the third transition state in the aqueous cleavage of the Si-Si bond of SiH(OSiH3)2-SiH3 (a cluster model of silicon's native oxide) by water (3 further explicit waters, in pure water, associative path; at this point: 2 H transfers) was studied in ωB97M-V/SMD//B3LYP-D4, where its central Si atomic charge (IAO) equals 1.68 e and its net atomic charge of the leaving Si from IAO population analysis equals -0.11 e.